{"compound": "gas-phase dissociative electron attachment e⁻ + CoCp → Co + Cp⁻", "method": "CCSD(T)//ωB97X-D3(BJ)", "remark": "not checked against measurements", "thermodynamic energy threshold E_thr at 0 K [eV]": 1.67}
{"compound": "gas-phase dissociative ionization e⁻ + TiF4(SMe2) → TiF4 + Me2S⁺ + 2 e⁻", "method": "B2GP-PLYP-D3(BJ)//ωB97X-D3(BJ)", "remark": "not checked against measurements", "thermodynamic energy threshold E_thr at 0 K [eV]": 9.11}
{"compound": "the gas-phase dissociative ionization e⁻ + Y(SiH3)Cl2 → Y(SiH3)Cl + Cl⁺ + 2 e⁻", "method": "r2SCAN-D4//ωB97X-D3(BJ)", "remark": "not checked against measurements", "thermodynamic energy threshold E_thr at 0 K [eV]": 18.38}
{"compound": "gas-phase dissociative electron attachment e⁻ + Si(NMe2)2(OiPr) → Si(NMe2)2 + OiPr⁻", "method": "ωB97M-V//ωB97X-D3(BJ)", "remark": "not checked against measurements", "thermodynamic energy threshold E_thr at 0 K [eV]": 1.12}
{"compound": "dissociative attachment process e + TeOBr → O⁻ + TeBr in the gas phase", "method": "r2SCAN-D4//ωB97X-D3(BJ)", "remark": "not checked against measurements", "thermodynamic energy threshold E_thr at 0 K [eV]": 2.30}
{"compound": "ZrH⁺ + O + 2e⁻ channel in electron ionization of gaseous Zr(O)H", "method": "B2GP-PLYP-D3(BJ)//ωB97X-D3(BJ)", "remark": "not checked against measurements", "thermodynamic energy threshold E_thr at 0 K [eV]": 14.67}
{"compound": "dissociative attachment process e + SnFBr2 → Br⁻ + SnFBr in the gas phase", "method": "r2SCAN-D4//ωB97X-D3(BJ)", "remark": "not checked against measurements", "thermodynamic energy threshold E_thr at 0 K [eV]": -1.82}
{"compound": "gas-phase dipolar dissociation e⁻ + Ge2H6 → GeH3⁺ + GeH3⁻ + e⁻", "method": "r2SCAN-D4//ωB97X-D3(BJ)", "remark": "not checked against measurements", "thermodynamic energy threshold E_thr at 0 K [eV]": 9.41}
{"compound": "the gas-phase dissociative ionization e⁻ + TaCl4(OiPr) → TaCl4⁺ + OiPr + 2 e⁻", "method": "PBE0-D3(BJ)//ωB97X-D3(BJ)", "remark": "not checked against measurements", "thermodynamic energy threshold E_thr at 0 K [eV]": 11.23}
{"compound": "gas-phase electron-impact dissociative ionization SeO2(OH)2 + e⁻ → OH⁺ + SeO2(OH) + 2e⁻", "method": "ωB97M-V//ωB97X-D3(BJ)", "remark": "not checked against measurements", "thermodynamic energy threshold E_thr at 0 K [eV]": 15.77}
{"compound": "gas-phase dissociative ionization e⁻ + CuH(acac) → Cu(acac) + H⁺ + 2 e⁻", "system": "acac: acetylacetonato", "method": "PBE0-D3(BJ)//ωB97X-D3(BJ)", "remark": "not checked against measurements", "thermodynamic energy threshold E_thr at 0 K [eV]": 15.58}
{"compound": "gas-phase ion-pair formation e⁻ + SiEt(OMe)2 → SiEt(OMe)⁺ + OCH3⁻ + e⁻", "method": "r2SCAN-D4//ωB97X-D3(BJ)", "remark": "not checked against measurements", "thermodynamic energy threshold E_thr at 0 K [eV]": 9.51}